Compound	Space group	System	Functional	Result
rhombohedral Nb2RuPt3	R-3m	-	TASK	near-Fermi-level density of states (DOS, window half-width ≈ 0.4 eV) 1.095 states/eV per atom
monoclinic Co2Ni3Pt3Al4	Pc	2 + 2 superlattice	PET-OMat-S (machine-learned potential)	E_form -0.47 eV/atom